DFT results

Within r2SCAN meta-GGA, AuCu3-type LaPb3 is found to have a Re ε_r at 633 nm wavelength of -17 and an ε_2 at 633 nm of 22.

Within r2SCAN meta-GGA, Fe3Rh4 (I4/mmm) is found to have a total magnetic moment per atom of 1.96 Bohr magnetons per atom.

Within r2SCAN meta-GGA, LaPt4Cu (P-6m2) is found to have a 450 nm reflectance of 56 %, a 550 nm reflectance of 59 %, a 633 nm reflectance of 59 % and a 650 nm reflectance of 60 %.

Within r2SCAN meta-GGA, V5Mo2Rh (I4/mmm) is found to have a vanadium 3d density of states at the Fermi energy per eV per vanadium atom of 0.54, a molybdenum 4d density of states at the Fermi energy per eV per molybdenum atom of 0.34 and a rhodium 4d density of states at the Fermi energy per eV per rhodium atom of 0.34.

NaInP2O7 (C2) was studied in r2SCAN meta-GGA, where its electron effective mass m_n* (density of states) equals 0.47 m₀, its 300 K effective density of conduction-band states N_C equals 8.2e+18 per cm³, its gap to the next-higher conduction band equals 3.88 eV, its hole effective mass equals 3.6 m₀, its density-of-states mass m_d* for holes equals 4.3 m₀ and its effective density of states at the valence band edge at room temperature equals 2.2e+20 per cm³.

VFe2Pt3 (P4/mmm) was studied in r2SCAN meta-GGA, where its magnitude of the V spin magnetic moment with spin-orbit coupling equals 0.00 Bohr magnetons, its magnitude of the Fe spin magnetic moment with spin-orbit coupling equals 3.28 Bohr magnetons and its net spin moment μ_S from a spin-orbit calculation equals 0.00 μB per formula unit.

La2RuIr3P4 (P-4m2) was studied in r2SCAN meta-GGA, where its Ru quadrupolar coupling constant C_Q (absolute value) equals 54.1 MHz and its highest ν_NQR(Ru) equals 16.2 MHz.

Cs3Rb2US6 (C2/m) was studied in r2SCAN+rVV10, where its N(E_F) including spin-orbit coupling equals 0.81 per eV per atom.

SrZnOSe (Pnma) was studied in r2SCAN meta-GGA, where its 11 component of the elastic stiffness tensor in Voigt notation equals 146 GPa, its 12 component of the elastic stiffness tensor in Voigt notation equals 23.3 GPa, its 13 component of the elastic stiffness tensor in Voigt notation equals 34.0 GPa, its 22 component of the elastic stiffness tensor in Voigt notation equals 111 GPa, its 23 component of the elastic stiffness tensor in Voigt notation equals 53.2 GPa and its 33 component of the elastic stiffness tensor in Voigt notation equals 82.6 GPa.

In(TeO3)Cl (P21/c) was studied in r2SCAN+rVV10, where its slope of E_g versus pressure equals 8.4 meV/GPa, its calculated dE_g/d ln V equals -0.35 eV, its calculated volume deformation potential of the minimum direct band gap equals -0.54 eV and its hydrostatic bulk modulus equals 41.9 GPa.

Tl2CeSe2Cl2 (I4/mmm) was studied in r2SCAN+rVV10, where its number of 6s electrons per thallium atom in filled states equals 1.9, its band center ε_6s − E_VBM of occupied Tl states equals -4.23 eV, its number of 6p electrons per thallium atom in filled states equals 0.7, its number of 5d electrons per cerium atom in filled states equals 2.1, its number of 4f electrons per cerium atom in filled states equals 1.0 and its band center ε_4f − E_VBM of occupied Ce states equals -1.29 eV.

Within r2SCAN meta-GGA, LaPd5InP2 (P4/mmm) is found to have a lanthanum 5d density of states at the Fermi energy per eV per lanthanum atom of 0.47, a lanthanum 4f density of states at the Fermi energy per eV per lanthanum atom of 0.061, a palladium 4d density of states at the Fermi energy per eV per palladium atom of 0.33, an indium 5s density of states at the Fermi energy per eV per indium atom of 0.058, an indium 5p density of states at the Fermi energy per eV per indium atom of 0.64 and a phosphorus 3p density of states at the Fermi energy per eV per phosphorus atom of 0.24.

CmTa2O7 (C2/m) was studied in r2SCAN meta-GGA, where its minimum Ta–O interatomic distance equals 1.90 angstrom and its nearest-neighbour distance d(Cm–O) equals 2.34 angstrom.

Within r2SCAN meta-GGA, HoYAc2O6 (P21/c) is found to have an electron effective mass of 0.37 m₀.

Y2Ir5SnSi2 (P4/mbm) was studied in r2SCAN meta-GGA, where its interband ε_2 at 0.5 eV equals 31, its interband ε_2 at 0.75 eV equals 23, its interband ε_2 at 1 eV equals 17, its interband ε_2 at 1.25 eV equals 19, its interband ε_2 at 1.5 eV equals 14 and its interband ε_2 at 2 eV equals 15.

RhIrIn2 (Pmmm) was studied in r2SCAN meta-GGA, where its interband ε_2 at 0.5 eV equals 29, its interband ε_2 at 0.75 eV equals 18, its interband ε_2 at 1 eV equals 17, its interband ε_2 at 1.25 eV equals 16, its interband ε_2 at 1.5 eV equals 16 and its interband ε_2 at 2 eV equals 14.

Within r2SCAN+rVV10, FeThI (P-3m1) is found to have a total magnetic moment per atom of 0.37 Bohr magnetons per atom.

Within r2SCAN meta-GGA, K2LiAlCl6 (Fm-3m) is found to have an electron effective mass of 0.59 m₀.

Ni5MnO4(BO3)2 (Pmc21) was studied in r2SCAN+U, where its number of 3d electrons per nickel atom in filled states equals 8.2, its Ni 3d-band center vs. E_F (occupied states) equals -3.40 eV, its number of 3d electrons per manganese atom in filled states equals 4.9, its Mn 3d-band center vs. E_F (occupied states) equals -4.59 eV, its number of 2p electrons per boron atom in filled states equals 1.0 and its B 2p-band center vs. E_F (occupied states) equals -6.15 eV.

Zr2In5 (P4/mbm) was studied in r2SCAN meta-GGA, where its volume per atom equals 23.7 Å^3/atom.

BaSrMnTe3 (Pnma) was studied in r2SCAN+rVV10 shifted to the HSE06 gap, where its calculated absorption onset relative to the band gap equals 0.34 eV, its direct optical absorption onset E_onset at 10 μm⁻¹ equals 2.94 eV, its direct absorption coefficient at 589 nm equals 0.00 per μm and its maximum theoretical PV efficiency for a 0.5-micrometer-thick absorber (direct absorption only) equals 11.9 %.

Within r2SCAN meta-GGA, Ca2Au4Zn3In (P-4m2) (remark: elastically unstable) is found to have a 11 component of the elastic stiffness tensor in Voigt notation of 69.5 GPa, a 12 component of the elastic stiffness tensor in Voigt notation of 75.6 GPa, a 13 component of the elastic stiffness tensor in Voigt notation of 79.7 GPa, a 33 component of the elastic stiffness tensor in Voigt notation of 115 GPa, a 44 component of the elastic stiffness tensor in Voigt notation of 22.8 GPa and a 66 component of the elastic stiffness tensor in Voigt notation of 19.6 GPa.

Within r2SCAN meta-GGA, Pd6AuZn (C2/m) is found to have a minimum Pd–Zn interatomic distance of 2.69 angstrom, a Pd–Pd nearest-neighbor distance of 2.70 angstrom and a minimum Pd–Au interatomic distance of 2.80 angstrom.

Within r2SCAN+rVV10, La2GeS5 (P21/c) is found to have a number of 3p electrons per sulfur atom in filled states of 4.7 and a band center ε_3p − E_VBM of occupied S states of -1.89 eV.